Calculations on Al$_{3}$GaIn$_{2}$P$_{6}$ in P3m1 with DFT (PBEsol) yield a transverse speed of sound in a polycrystal of 3.352 km/s and an elastic Debye temperature of 397.1 K.